Compound; Space group; Case; Functional; Remark; Result
Chevrel-phase Mo3Se4; -; silver atom occupying a molybdenum lattice site (Ag_{Mo}), 1 of 12 replaced; PBEsol; -; energy of substitution 1.88 eV
Y4As3Te; P6_3/mmc; chlorine atom occupying a tellurium lattice site (Cl_{Te}), 1 of 6 replaced; HSE06; -; average DOS within approximately ±0.4 eV of the Fermi level 0.247 states/eV per atom
HfZrNiSi3; Pm; -; PBEsol; -; average DOS within approximately ±0.4 eV of the Fermi level 0.651 states/eV per atom
Fe2AlSi; P4/mmm; manganese atom occupying an iron lattice site (Mn_{Fe}), 1 of 16 replaced; r2SCAN+rVV10; doubtful: it includes the strain energy of another functional's geometry; energy of substitution -0.54 eV